Computed values

## YMnB2 (Pnma)
r2SCAN, by a search for non-collinear orders results
net magnetisation with non-collinear spins allowed: 0.00 μB per formula unit

## tetragonal Fe2GaB2 (I41/amd)
r2SCAN, by a search for non-collinear orders results
net magnetisation with non-collinear spins allowed: 3.01 μB per formula unit

## hexagonal Zr2Fe2GeSi (P-6)
r2SCAN, by a search for non-collinear orders results
net magnetisation with non-collinear spins allowed: 0.00 μB per formula unit

## orthorhombic Mn3B4 (Immm)
r2SCAN, by a search for non-collinear orders results
net magnetisation with non-collinear spins allowed: 7.04 μB per formula unit

## ZrMnSi (Pnma)
r2SCAN, by a search for non-collinear orders results
net magnetisation with non-collinear spins allowed: 0.00 μB per formula unit